According to PET-OMAD-S (machine-learned potential), GeSSeSn (space group #160) has a ΔEf of -0.35 eV per atom. According to PBE, AgAsSe2 (space group #166) (remark: doubtful: it includes the strain energy of another functional's geometry) has a ΔEf of -0.06 eV per atom. Experiment gives AgAsSe2 (phase not stated) a formation enthalpy of -54.4 kJ/mol (298 K, EMF). According to PBEsol, InN5Sc3Y (space group #107) has a ΔEf of -1.54 eV per atom. According to rVV10, CoNi2Si6 (space group #164) has a ΔEf of -0.29 eV per atom. At the revPBE level, CuPt-ordered GaInSb2 (remark: doubtful: it includes the strain energy of another functional's geometry) shows a ΔEf of -0.16 eV per atom. At the r2SCAN level, AlN3ScY (space group #38) shows a ΔEf of -1.61 eV per atom. According to PBE, Ag6BiSn (space group #25) has a ΔEf of 0.01 eV per atom. At the PBE level, C2Ge2HfSi3 (space group #38) (remark: doubtful: it includes the strain energy of another functional's geometry) shows a ΔEf of 0.17 eV per atom. According to PBE, C2MoTa (space group #123) has a ΔEf of -0.27 eV per atom. According to PBEsol, rutile O2Sn (initial structure: rutile) has a ΔEf of -1.82 eV per atom. When it is measured, the formation enthalpy is -581 kJ/mol (cassiterite, 298 K). According to optB88-vdW, Mn3RuS8 (space group #148) (remark: doubtful: it includes the strain energy of another functional's geometry) has a ΔEf of -0.66 eV per atom. According to PBEsol, CNbTa (space group #156) has a ΔEf of -0.61 eV per atom.